Computed values

Task: estimate the r2SCAN meta-GGA result for a neutral native oxygen interstitial in Ca₄La₂As₃O₂ (I4/mmm) (pure-element reservoirs, 44-atom supercell).
Answer: formation energy -5.30 eV

Task: estimate the r2SCAN meta-GGA result for a tantalum atom occupying an iron lattice site (site 2 of 2) in 6H-BaFeO₃ (on 1 of 6 sublattice sites) (remark: doubtful: it includes the strain energy of another functional's geometry).
Answer: substitution energy -6.29 eV

Task: estimate the HSE06 hybrid DFT result for the (112̄0) surface of nickel tin antimonide (NiSnSb₂) (P3m1) (thickness t = 4.1 Å) (remark: doubtful).
Answer: work function 4.66 eV

Q: What does DFT-LDA give for Si substituting for Ga in AuCu2GaTe4 (I-42m) (1 in 4) (remark: doubtful: it includes the strain energy of another functional's geometry)?
A: The substitution energy is 0.57 eV.

Task: estimate the HSE06 hybrid DFT result for a gallium atom occupying an indium lattice site in intermetallic YScInAl (P4mm) (on 1 of 8 sublattice sites).
Answer: density of states within about 0.4 eV of the Fermi level 0.438 states/eV per atom

Q: What does optPBE-vdW give for intermetallic InBi(112̄0) surface (P6̄m2) (thickness t = 8.6 Å) (remark: doubtful: it includes the strain energy of another functional's geometry)?
A: The surface energy is 0.40 J/m2.

Task: estimate the HSE06 hybrid DFT result for Zr₈CN₂(010) surface (C2/m) (thickness t = 7.7 Å).
Answer: density of states within about 0.2 eV of the Fermi level 0.523 states/eV per atom

Q: What does HSE06 hybrid DFT give for the (110) surface of Sr2PdCuAs4 (Amm2) (7.9 Å film) (remark: doubtful: it includes the strain energy of another functional's geometry)?
A: The surface energy is 0.67 J/m2.

Task: estimate the HSE06+D3(BJ) result for a neutral indium vacancy defect in InTeI (C2/m) (supercell size: 36 atoms).
Answer: theoretical widest gap near the Fermi level 1.151 eV, theoretical gap between filled and empty levels 1.151 eV, net spin moment of the cell 1 μB and largest spin moment on one atom 0.403 μB

Q: What does vdW-DF-cx give for a sheet of ThSe₂Cl₂ (C2/m) (3-layer)?
A: The ionization energy is 5.81 eV.

Q: What does DFT (PBEsol) give for strontium calcium niobium oxide (Sr₂CaNbO₆) (P2₁/c)?
A: The density of states within about 0.4 eV of the Fermi level is 0.983 states/eV per atom.

Task: estimate the r2SCAN meta-GGA result for a (100) film of LaPdAuGe2 (about 9 Å thick (on the ordered crystal's own axes), with Cd for the outermost Au) (remark: doubtful).
Answer: density of states within about 0.2 eV of the Fermi level 0.467 states/eV per atom

Q: What does r²SCAN+D3(BJ)-ATM give for Ti₃Ru₃Ir₂PtSn₃ (Imm2)?
A: The density of states within about 0.4 eV of the Fermi level is 0.320 states/eV per atom.

Task: estimate the r2SCAN meta-GGA result for a neutral native nitrogen interstitial in zirconium titanium nitride (Zr₄TiN₅) (I4/m) (pure-element reservoirs, 30-atom supercell).
Answer: formation energy 2.45 eV

Task: estimate the PBEsol+SOC result for potassium rubidium cobalt fluoride (KRbCoF₆) (F4̄3m) (remark: doubtful: it includes the strain energy of another functional's geometry).
Answer: energy of mixing from Rb2CoF6 and K2CoF6 in the Fm-3m structure 3.495 meV/atom

Task: estimate the HSEsol+SOC result for a sheet of Hf₃Zr₂S₂Se₈ (Cm) (layer count 1).
Answer: theoretical band gap 1.16 eV